Simulation summary

1. In2GaAlN4 (Pm): DFT-PBE ΔH_mix relative to Ga₃AlN₄ (Pm) and In₃AlN₄ (Pm) -1.351 meV atom⁻¹
2. NbO₇ScY₂ (Cm), (010) face, 14.4 Å thin film: MACE-MPA-0 (machine-learned potential) surface energy 1.25 J/m2
3. Bi₂GeSe₂Te₂ (R3m), ultrathin sheet, 1-layer: DFT (LDA) (remark: doubtful) ionization energy 5.23 eV
4. η2-AlCu, (010) face, 4.0 Å thin film: DFT (r2SCAN) DOS within ~0.2 eV of EF 0.417 states/eV per atom
5. BCaGeP (P4/nmm): DFT-PBEsol DOS within ~0.2 eV of EF 0.273 states/eV per atom
6. layered lithium cobalt oxide, neutral cobalt vacancy, simulation box of 28 atoms: LDA+U net spin magnetisation per cell 3 Bohr magnetons, maximum atom-resolved spin moment 0.342 Bohr magnetons
7. Hg₂SSe₂Te₂Zn₃ (Cm): DFT-PBE ΔH_mix relative to Hg₂Zn₃S₃Se₂ (R3m) and Hg₂Zn₃Te₃Se₂ (R3m) 14.51 meV atom⁻¹
8. Co2FeSi (Fm-3m), (110) surface, 7.8 Å film: DFT (r2SCAN) (remark: doubtful: it includes the strain energy of another functional's geometry) surface energy 2.31 J/m2
9. CHf₂N₂V (Imm2): r2SCAN+rVV10 (remark: not the ground state; doubtful) DOS within ~0.2 eV of EF 0.472 states/eV per atom
10. CuMgO₃Zn (P3m1), (112̄0) face, 9.6 Å thin film: DFT (r2SCAN) DOS within ~0.2 eV of EF 0.217 states/eV per atom, DOS spin polarization near EF -94.88 %, maximum atom-resolved spin moment 0.630 Bohr magnetons
11. tetraindium triselenide (Pnnm): SevenNet-0 (machine-learned potential) (remark: doubtful: it relaxed to a cell whose proportions differ from the given one's by over 8%) formation energy from the elements -0.44 eV per atom
12. AsBiGa₂ (R3m), (112̄0) face, 10.5 Å thin film: revPBE electron affinity χ 3.65 eV
13. Ge₅N₈Si (I4̄), neutral germanium vacancy (site 2 of 2), simulation box of 28 atoms: DFT (r2SCAN) net spin magnetisation per cell 4 Bohr magnetons
14. HgO₆TeW (P4̄2₁m), (100) face, 5.3 Å thin film: DFT-PBE computed lowest direct band-gap energy E_dir 3.022 eV
15. LiGaS2 (Pna21), (100) surface, 13.1 Å film: DFT-PBEsol average nearest-neighbor distance 2.278 Å, film thickness (nucleus to nucleus) 11.47 Å, smallest interatomic separation 2.195 Å
16. Al₂AsBi (P3m1), (112̄0) face, 8.5 Å thin film: hybrid DFT (HSE06) computed lowest direct band-gap energy E_dir 1.622 eV